Compound; Symmetry; System; Functional; DOS within ~0.4 eV of EF [states/eV per atom]
Sc3S4; P-1, No. 2; substitutional Br on the S site (5-fold site), site fraction 1/16; rMS-RPBEl; 0.358